First-principles data

Mn4/Ag(111) (lowest heaped or upright form) was studied in r2SCAN+rVV10, where its minimum Mn–Mn distance within the cluster equals 2.63 Å, its shortest bond length to surface Ag equals 2.71 Å, its sum of the Bader charges of the cluster atoms equals 1.20 e, its cluster net spin magnetic moment from Hirshfeld analysis equals 0.2 μ_B and its cluster/support interaction energy with the isolated cluster kept at its adsorbed geometry (positive for attraction) equals 4.85 eV.